gas-phase proton-transfer reaction NbF3I2 + HI → NbF2I3 + HF
functional: ωB97X-D3(BJ)
length of the reacting Nb–F bond in the first reactant: 1.87 angstrom
Mayer's bond order for the reacting niobium-fluorine bond in the first-listed reactant: 0.97
Hirshfeld charge of Nb in the first reactant: 0.82 e
separation between the H and I atoms of the second reactant's reacting bond: 1.61 angstrom
MBO of the reacting H–I bond in reactant 2: 0.99